## MoReTe4 [No. 187]
PET-OMat-S (machine-learned potential) results
remark: doubtful: it includes the strain energy of another functional's geometry
E_f: -0.03 eV per atom